Crystal  Symmetry  System  Method  Energy difference ΔE with respect to the P-4m2 arrangement having 44% dissimilar-atom pairs [meV atom⁻¹]
Ga₂AlAs₃  P-4m2  P-4m2 order with 22% unlike pairs  PBEsol  -1.044